First-principles data

## Sr5Bi3 in P63/mcm, Pb substituting for Bi, 1 in 12
PBEsol results
N(E) within ~0.4 eV of E_F: 0.327 states/eV per atom

## MgV2O4 in P3m1, Mn substituting for V (site 6 of 6), 1 in 12
LDA results
N(E) within ~0.4 eV of E_F: 0.698 states/eV per atom
spin polarization P close to the Fermi level: 65.82 %
total magnetization of the cell: 24.01 Bohr magnetons
maximum site-projected spin moment: 3.735 Bohr magnetons

## Ca6RhPt in Amm2, neutral Ca interstitial, 24-atom cell
r2SCAN+SOC results
N(E) within ~0.4 eV of E_F: 0.601 states/eV per atom

## orthorhombic MgAu6Zn5 in Immm
HSE06 results
N(E) within ~0.4 eV of E_F: 0.198 states/eV per atom

## RuRhAl12 in Amm2, neutral Rh vacancy, 56-atom cell
HSE03 results
N(E) within ~0.4 eV of E_F: 0.292 states/eV per atom

## Ba2Mg2Ag2AlGa in Pm
mBEEF results
N(E) within ~0.4 eV of E_F: 0.587 states/eV per atom

## orthorhombic V2RhPt in Cmmm
HSEsol results
N(E) within ~0.4 eV of E_F: 0.645 states/eV per atom

## tetragonal MnCoAl in P4/nmm
PBEsol results
N(E) within ~0.4 eV of E_F: 0.884 states/eV per atom
spin polarization P close to the Fermi level: -30.84 %
G_VRH: 122.4 GPa
isotropic Young's modulus in the Voigt–Reuss–Hill (VRH) scheme: 306.5 GPa
stiffness matrix element C11: 342.7 GPa
stiffness matrix element C12: 120.9 GPa

## orthorhombic Zr4InBi in Cmmm
PBEsol results
N(E) within ~0.4 eV of E_F: 0.937 states/eV per atom

## ScTi2PtN in I4/mcm, neutral Pt vacancy, 30-atom cell
r2SCAN results
N(E) within ~0.4 eV of E_F: 0.551 states/eV per atom

## tetragonal Rh4NiZnIn2 in P4/mmm, neutral missing indium atom (site 1 of 2), 32-atom supercell
r2SCAN results
N(E) within ~0.4 eV of E_F: 0.587 states/eV per atom
spin polarization P close to the Fermi level: -30.75 %
total magnetization of the cell: 9.46 Bohr magnetons
maximum site-projected spin moment: 1.163 Bohr magnetons

## tetragonal La2ZnN2 in I4/mmm, gallium-for-zinc substitution, 1/5 substitution
HSE06 results
N(E) within ~0.4 eV of E_F: 0.183 states/eV per atom